Within GW (G₀W₀@LDA), rock-salt LiCl in #225 (biaxial ε∥ = +3%, (111) plane) is found to have a theoretical band gap of 8.8 eV. In the lab, unstrained LiCl (NaCl structure, Fm-3m) shows a band gap of 9.4 eV.